DFT results

## Pt$_{2}$ZnAg (P4/mmm, #123), -2% isotropic strain within the (001) plane
rSCAN results
remark: doubtful
density of states within about 0.2 eV of the Fermi level: 0.453 states/eV per atom
mean Fermi velocity: 5.932 10⁵ m/s

## Ca$_{2}$ZrRuO$_{6}$ (P4/mmm, #123)
PBEsol results
calculated band gap: 0.00 eV

## WVO$_{4}$ (P2$_{1}$/c, #14), ferromagnetic (001) planes stacked antiferromagnetically
PBE results
magnetic moment: 0.00 μB/atom

## Si2GeSn (Pm), +1.5% biaxial strain in the (010) plane
GFN1-xTB (tight binding) results
volume: 24.0 Å³/atom

## W$_{4}$S$_{7}$Se (P3m1, #156), +2.4% strain along the [1-100] axis, no transverse cell relaxation
PBE results
calculated band gap: 0.64 eV

## Cu3Au-type MnZn$_{3}$, with the lattice vectors of TiZn$_{3}$
SevenNet-l3i5 (machine-learned potential) results
bulk modulus: 56 GPa

## Ca$_{6}$AuSiN$_{2}$ (Fm-3m, #225)
PBEsol results
volume: 21.6 Å³/atom

## NaCd (Pmmn, #59), uniaxial strain ε = -1.2% along [100]
PBEsol results
longest distance from Na to its first shell of neighbours: 3.463 Å
mean transverse strain: 0.207 %

## W$_{3}$Nb$_{2}$ (I4/mmm, #139)
PET-OMAD-S (machine-learned potential) results
lowest optical phonon at the zone centre (negative if imaginary): 96.91 cm⁻¹

## InAlBi2 (R-3m)
LDA results
density of states within about 0.2 eV of the Fermi level: 0.621 states/eV per atom
mean Fermi velocity: 8.089 10⁵ m/s

## W$_{3}$MoSSe$_{7}$ (P3m1, #156), -1% isotropic strain within the (0001) plane
r2SCAN+rVV10 results
hole mass (harmonic mean over directions): 1.045 m_e

## rock-salt SrSe
GW (G0W0 from PBE) results
calculated smallest direct gap: 4.129 eV
expt.: smallest direct gap 4.47 eV (NaCl type, single crystal, 2 K, direct gap at X point)

## Mo$_{2}$VN$_{3}$ (P-6, #174)
PET-OMat-S (machine-learned potential) results
elastic constant C44: 88.33 GPa

## Na$_{3}$OI (Pm-3m, #221), +2.4% isotropic strain within the (001) plane
HSE06@PBE results
calculated band gap: 3.34 eV

## LuNi$_{2}$Si$_{2}$ (I4/mmm, #139), -2% isotropic strain within the (001) plane
PBEsol results
lowest optical phonon at the zone centre (negative if imaginary): 145.0 cm⁻¹

## Ga$_{6}$AlP$_{3}$As$_{4}$ (R3m, #160), uniaxial strain ε = +1.5% along [11-20]
PBEsol results
mean transverse strain: -0.351 %